Q: What does rSCAN give for Sn₆CdCaS₈ (P4̄2m) (remark: doubtful)?
A: The reciprocal of the direction-averaged inverse hole effective mass is 0.593 m0.

Task: estimate the LAK result for Ti3V2N5 (Immm) (remark: doubtful: it includes the strain energy of another functional's geometry).
Answer: E_form -1.5 eV per atom

Q: What does PET-OMAD-S (machine-learned potential) give for Ga₃Pd₇ (C2/m) (-1% biaxial strain in the (001) plane)?
A: The strain energy per atom is 2.366 meV per atom and the average in-plane stress (σ_xx + σ_yy)/2 (tensile > 0) is -2.689 GPa.

Q: What does DFT (PBEsol) give for Pt₂PdCoGe₂Si₂ (I4mm) (+1.5% biaxial strain in the (001) plane, other dimensions held)?
A: The electronic DOS in a window of about ±0.2 eV centered on the Fermi energy is 0.221 states/eV per atom, the strain energy per atom is 6.959 meV per atom and the average in-plane stress (σ_xx + σ_yy)/2 (tensile > 0) is 5.153 GPa.

Q: What does DFT (PBEsol) give for SnMnCu₂ (Cmcm) (-2.25% biaxial strain in the (100) plane, other dimensions held)?
A: The electronic DOS in a window of about ±0.2 eV centered on the Fermi energy is 0.500 states/eV per atom, the spin polarisation near the Fermi level is -18.95 %, the maximum site-projected spin moment is 3.006 Bohr magnetons, the strain energy per atom is 14.31 meV per atom and the average in-plane stress (σ_xx + σ_yy)/2 (tensile > 0) is -7.305 GPa.
Measurements on unstrained SnMnCu2 (Heusler, Fm-3m) find an ordered moment of 4.1 μB (for Mn).

Q: What does DFT (LDA) give for Al₄NiCo₂ (Cm)?
A: The net spin moment is 0.0 μB per atom.

Q: What does hybrid DFT (HSE06) give for Cu2InGaO4 (P-3m1)?
A: The calculated band gap is 1.7 eV.

Task: estimate the LAK result for cubic ZrBaO₃ (+2.25% shear strain between [001] and [110]).
Answer: electron effective mass m* 0.55 m0